DFT results

compound & space group & case & method & remark & result \\
\hline
HfMo3Se2Te6 & P3m1, No. 156 & +1.2% uniaxial strain along [0001] & r2SCAN+rVV10 & - & atomic volume 25.8 Å³ per atom \\
In5Ga3Se7S & P3m1, No. 156 & +2.4% biaxial strain in the (0001) plane & HSE06+D3 & - & calculated minimum direct band gap 0.892 eV; E_strained − E_unstrained 8.546 meV/atom; average in-plane stress (σxx + σyy)/2 (tensile > 0) 2.134 GPa \\
LaAlSiO & P63mc & at 2.5 GPa & r2SCAN0 & - & calculated energy gap 1.77 eV \\
Rh7Al & Fm-3m, No. 225 & - & N12 & - & mean density of states in a window of roughly ±0.2 eV centred on EF 1.035 states/eV per atom \\
MoCo5 & Cmmm, No. 65 & - & PBEsol & - & formation energy per atom 0.02 eV/atom \\
SnHgZn2S4 & I-42m, No. 121 & - & r2SCAN & - & hole effective mass (harmonic mean over directions) 1.410 m0 \\
Al5P4Sb & R3m, No. 160 & - & HSE06 & - & calculated minimum direct band gap 1.405 eV \\
FeCu2Al4 & R-3m, No. 166 & - & MACE-MPA-0 (machine-learned potential) & - & relative total energy (R3m phase taken as zero) -36.00 meV/atom \\
Sc3NiZn2 & P4/mmm, No. 123 & - & r2SCAN-L & - & calculated energy gap 0.00 eV \\
Ga2AlAs3 & I-4m2, No. 119 & -2.4% biaxial strain in the (001) plane & PBEsol & without LO-TO splitting & highest optical phonon frequency at Γ 389 cm⁻¹ \\
MoSe2 & P-6m2 & at 1 GPa & r2SCAN+D3(BJ) & - & atomic volume 21.7 Å³ per atom \\
Mo5Ni2 & C2/m, No. 12 & at 3 GPa & r2SCAN & - & longest Mo bond length in the first coordination shell 2.954 Å; relative volume change -1.179 % \\
Te2O2SeS & Pm, No. 6 & +1% biaxial strain in the (001) plane & rev-vdW-DF2 & doubtful: it relaxed to a cell whose proportions differ from the given one's by over 8% & threshold energy for strong absorption (10 per micrometer) 1.792 eV; R at 589 nm 46.53 %; n(589 nm) 4.913; k (589 nm) 1.337; n(193 nm) 1.027; k (193 nm) 1.427 \\
BaMoPO6 & P312 & - & WC & doubtful: it includes the strain energy of another functional's geometry & formation energy per atom -2.28 eV/atom \\
Pt5Cu & Amm2, No. 38 & - & vdW-DF2 & doubtful: it includes the strain energy of another functional's geometry & formation energy per atom 0.14 eV/atom \\
Al5N3PAs & C2221 & - & r2SCAN & - & ΔE vs. Imm2 order -0.587 meV/atom \\